gas-phase dissociative electron attachment e⁻ + AlCl(NMe2) → AlCl⁻ + NMe2 / CCSD(T)//ωB97X-D3(BJ) (remark: not checked against measurements) / thermochemical onset at 0 K: 1.79 eV
single gas-phase pair of neutral Na and Ag atoms, lowest-energy electronic solution found / scalar-relativistic r²SCAN / HOMO energy at 1.8 Å: -4.33 eV / HOMO energy at 2 Å: -4.27 eV / HOMO energy at 2.2 Å: -4.19 eV